| crystal | system | functional | new Cl–Ga bond length in the product [angstrom] |
|---|---|---|---|
| six-coordinated surface site of GaF3(01-12) | ligand transfer F* + TiCl4 → Cl* + TiFCl3, which hands Cl to a top Ga atom (originally bonded to 6 F), surface unit cell of 2.01 nm² | r2SCAN+rVV10 | 2.29 |